DFT results

According to r2SCAN+U, CeCsCl<sub>3</sub> in No. 62 has a bulk modulus of 21 GPa. At the PBEsol+DMFT at 600 K, paramagnetic level, Rh4SnV3O16 in Pmm2 (double counting: following, bands: pbesol, kelvin: 600) shows a paramagnet's gap by DMFT of 0.6 eV, a paramagnet's largest lasting local moment along one axis by DMFT of 0.75 μB and a largest instantaneous local moment along one axis by DMFT of 1.41 μB. According to DFT (r2SCAN), NiV<sub>5</sub> in No. 65 has an energy of formation of -0.07 eV per atom. At the DFT (r2SCAN) level, antiperovskite RhMn<sub>3</sub>N in No. 221 shows a computed band gap of 0.00 eV. At the DFT (r2SCAN) level, Be<sub>3</sub>Fe in No. 156 shows a shear modulus of 141 GPa and a Young's modulus of 308 GPa. At the r2SCAN+U level, FeNiSmCaO<sub>6</sub> in No. 2 shows a shear modulus of 79 GPa and a Young's modulus of 205 GPa. At the DFT (r2SCAN) level, WSnSr<sub>2</sub>O<sub>6</sub> in No. 14 shows an energy of formation of -2.60 eV per atom. According to DFT (r2SCAN), Fe<sub>2</sub>CsP<sub>4</sub> in No. 139 has a net moment of 0.00 μB per atom. According to DFT (r2SCAN), ScSiO<sub>3</sub> in No. 14 has an energy of formation of -3.28 eV per atom. According to r2SCAN+U, CoScVO4 in Imma has a volume of 11.3 Å³ per atom. According to r2SCAN+rVV10, PdGeAs<sub>2</sub> in No. 19 has an energy of formation of -0.25 eV per atom. According to r2SCAN+rVV10, LiInSe<sub>2</sub> (lithium selenoindate) in No. 166 has a shear modulus of 32 GPa and a Young's modulus of 79 GPa. According to r2SCAN+rVV10, ZrNiSe<sub>5</sub> in No. 11 has a volume of 22.4 Å³ per atom. In the lab, CaMoO3 (perovskite type, Pnma) shows a density of 5.171 g/cm³ (X-ray cell volume). At the r2SCAN+rVV10 level, CaMoO3 in Pbcm shows a density of 5.17 g/cm³, an energy above competing phases of 43 meV/atom, a cohesive energy of 6.00 eV/atom and a states at Fermi level of 0.28 per eV per atom. According to r2SCAN+rVV10, MoNi<sub>2</sub>Se<sub>5</sub> in No. 156 (remark: the magnetic order is undecided) has a largest atomic moment of 0.20 μB, a magnetisation of 0.01 T, a size of the spin polarisation at Fermi level of 1 % and a lead of parallel spins over the best other order of 0.0 meV per magnetic atom. At the DFT (r2SCAN) level, InAlSn in Pmma shows a net moment of 0.00 μB per atom. According to DFT (r2SCAN), the (107) surface of NbV2Mn6 in I4/mmm has a surface energy of 2.03 J/m². At the DFT (r2SCAN) level, Fe<sub>3</sub>N<sub>3</sub>H<sub>2</sub> in No. 1 shows a net moment of 0.00 μB per atom. At the hybrid DFT (HSE06) level, AlInSe<sub>2</sub> in No. 140 shows a computed band gap of 0.15 eV. At the DFT (r2SCAN) level, WTiInN<sub>2</sub> in No. 38 shows a volume of 13.8 Å³ per atom. At the DFT (PBEsol) level, Pd<sub>9</sub>NiNb<sub>2</sub> in No. 139 shows a net moment of 0.00 μB per atom. At the DFT (r2SCAN) level, Al<sub>5</sub>N<sub>4</sub> in No. 186 shows a volume of 11.2 Å³ per atom. At the r2SCAN+rVV10 level, Ga<sub>2</sub>BeTe<sub>2</sub> in No. 8 shows a volume of 25.2 Å³ per atom. According to DFT (r2SCAN), TaZrN<sub>3</sub> in No. 62 has a density of 9.05 g/cm³, an energy above competing phases of 25 meV/atom and a cohesive energy of 7.10 eV/atom. At the HSE06 fit to orders level, MnFe<sub>3</sub>O<sub>10</sub>P<sub>2</sub> in No. 5 (transition: Néel) shows a Curie-Weiss temperature by the fit to orders in HSE06 of 36 K. At the HSE06 with spin-orbit coupling level, stannite-type copper cadmium tin selenide shows an excess of the least direct gap over the band gap by HSE06 with spin-orbit coupling of 0.00 eV and a narrowing of HSE06's band gap by spin-orbit coupling of 0.07 eV. According to DFT (r2SCAN), Ir<sub>6</sub>MnMo in No. 187 has a shear modulus of 172 GPa and a Young's modulus of 439 GPa. At the r2SCAN+U level, HfMnO<sub>3</sub> in No. 161 shows an energy of formation of -3.11 eV per atom. Experimentally, Bi2O3 (P21/c) has a formation enthalpy of -138 kcal/mol (298 K). According to DFT (r2SCAN), Bi2O3 in P-421c has an energy of formation of -1.27 eV per atom. According to spin-polarised G₀W₀@HSE06 (with r2SCAN+U's spin-orbit coupling added), Fe<sub>2</sub>Ni<sub>3</sub>Mg<sub>3</sub>O<sub>9</sub> in No. 157 (start: HSE06) has a band gap by G0W0 from HSE06 with spin-orbit coupling of 4.10 eV, a splitting of the conduction edge between the spins by G0W0 from HSE06 with spin-orbit coupling of 1.97 eV and a margin from the conduction edge up to the lowest empty d level by G0W0 from HSE06 with spin-orbit coupling of 0.00 eV. According to DFT (r2SCAN), ThCeO<sub>4</sub> in No. 166 has a volume of 14.0 Å³ per atom. At the r2SCAN+U level, In<sub>2</sub>NiO<sub>5</sub> in No. 2 (remark: the magnetic order is undecided) shows a net moment of 0.12 μB per atom.